compound & theory & remark & log10(k_obs/s⁻¹) under pseudo-first-order conditions, 100 Pa co-reactant, 200 °C & log10(k_obs/s⁻¹) under pseudo-first-order conditions, 100 Pa co-reactant, 300 °C & log10(k_obs/s⁻¹) under pseudo-first-order conditions, 100 Pa co-reactant, 400 °C \\
\hline
gas-phase reaction PEt3 + H2O → PEt2(OH) + C2H6 & transition-state theory on PBE0-D3(BJ) & not checked against measurements; the barrier from the reactants' complex may be much higher & -30.2 & -24.4 & -20.3 \\
gas-phase reaction VCl4 + HF → VFCl3 + HCl & transition-state theory on CCSD(T)//PBE0-D3(BJ) & not checked against measurements; the barrier from the reactants' complex may be much higher & -2.7 & -1.7 & -0.9 \\
the gas-phase reaction TeMe2 + H2O → TeMe(OH) + CH4 & transition-state theory on CCSD(T)//PBE0-D3(BJ) & not checked against measurements; the barrier from the reactants' complex may be much higher & -26.5 & -21.4 & -17.7 \\
the gas-phase reaction ZrCp(NMe2)3 + HF → ZrF(NMe2)3 + CpH & transition-state theory on CCSD(T)//PBE0-D3(BJ) & not checked against measurements; the barrier from the reactants' complex may be much higher & -2.4 & -1.5 & -0.9 \\
gas-phase reaction AsH2(tBu) + HF → AsH(tBu)F + H2 & transition-state theory on r²SCAN-D4//PBE0-D3(BJ) & not checked against measurements; the barrier from the reactants' complex may be much higher & -17.2 & -13.7 & -11.2 \\
gas-phase reaction NbF5 + SiH4 → NbHF4 + SiH3F & transition-state theory on CCSD(T)//PBE0-D3(BJ) & not checked against measurements & -5.1 & -3.7 & -2.7 \\